At the SCAN level, cubic Ca$_{3}$SbBr$_{3}$ (Pm-3m) shows a hole effective mass (harmonic mean over directions) of 0.365 m0 and a median optical transition energy of 5.592 eV.
At the DFT (PBEsol) level, Au2ZnGeS4 (Pmn2_1, #31) (remark: doubtful) shows a hole effective mass (harmonic mean over directions) of 0.822 m0.
At the r2SCAN meta-GGA level, trigonal Y$_{4}$Cu$_{3}$AgSe$_{8}$ (P3m1) shows a hole effective mass (harmonic mean over directions) of 0.460 m0 and an excess enthalpy over a mechanical mixture of P3m1 YCuSe$_{2}$ and P3m1 YAgSe$_{2}$ of 6.919 meV per atom.
At the rVV10 level, trigonal ScInSnF$_{6}$ (P3) shows a hole effective mass (harmonic mean over directions) of 3.716 m0, a polycrystalline shear modulus in the Voigt-Reuss-Hill approximation of 10.67 GPa, an isotropic Young's modulus in the Voigt–Reuss–Hill (VRH) scheme of 27.25 GPa, an elastic tensor component C$_{11}$ of 53.14 GPa and an elastic tensor component C$_{12}$ of 33.40 GPa.